Computed values

ordered BaPdSi$_{0.5}$Ge$_{2.5}$ (space group Amm2) / HISS / theoretical band gap E$_g$ 0.00 eV
HfIrGe (space group P-6m2) / GGA-PBEsol / elastic modulus C$_{13}$ 107.7 GPa / elastic modulus C$_{33}$ 286.0 GPa / elastic modulus C$_{44}$ 80.81 GPa / direction-averaged Drude plasma frequency 5.006 eV / Drude plasma frequency for light polarized along c 6.217 eV / mean ρ$_0$ × λ over crystal directions 10.16 10⁻¹⁶ Ω m²
ScSbO$_4$ (space group Cmmm) / PET-OMAD-S (machine-learned potential) / bulk elastic modulus 177 GPa
Mn$_4$Zn$_3$GaGe$_4$ (space group Amm2) / r2SCAN meta-GGA / magnetic moment 0.83 Bohr magnetons per atom
AgIn$_5$ (space group P4/mmm) / GGA-PBEsol / product of resistivity and electron mean free path along the c direction 8.521 10⁻¹⁶ Ω m²
MoNi$_5$ (space group Cmmm), P = 4 GPa / GGA-PBEsol / density of electronic states g(E) within roughly 0.2 eV on either side of the Fermi level 0.895 states/eV per atom
Ga$_7$P$_3$As$_3$Sb (space group R3m), +2.4% uniaxial deformation along [0001] / GFN1-xTB (tight binding) / volume 24.3 Å^3/atom
Mg$_6$CdO$_7$ (space group I4/mmm) / HSE06 hybrid DFT (remark: doubtful: it includes the strain energy of another functional's geometry) / formation energy from the elements -2.52 eV/atom
Nb$_4$CuGaC$_2$ (space group P-6m2) / HSE06 hybrid DFT / density of electronic states g(E) within roughly 0.2 eV on either side of the Fermi level 0.329 states/eV per atom
NbW (space group Fd-3m), -2% uniaxial deformation along [001] / MVS / density of electronic states g(E) within roughly 0.2 eV on either side of the Fermi level 0.663 states/eV per atom / avg. Fermi velocity v$_F$ 6.951 10⁵ m/s
LaMg4Ge3 (space group P4/mmm), on the lattice of SrMg4Ge3 / DFT-LDA / density of electronic states g(E) within roughly 0.2 eV on either side of the Fermi level 0.325 states/eV per atom
Ta$_3$ZrW$_2$ (space group P4/mmm), uniaxial ε_[001] = +3%, ε$_⊥$ = 0 / GGA-PBEsol / lowest q = 0 optical phonon frequency ν$_{opt}$ (minus sign if imaginary) 61.18 cm⁻¹
Ni$_2$Cu$_2$Al (space group I4/mmm) / EAM (force field) / volume 12.7 Å^3/atom
Ba$_3$Hf$_2$SnO$_9$ (space group P-3m1) / HISS+SOC / theoretical E$_g$^dir 6.999 eV
SrAlO3 (space group Pm-3m) / r2SCAN meta-GGA / volume 11.0 Å^3/atom
pseudocubic Si3P4 (space group P-43m), -1.5% biaxial strain in the (110) plane / TPSS / theoretical E$_g$^dir 0.471 eV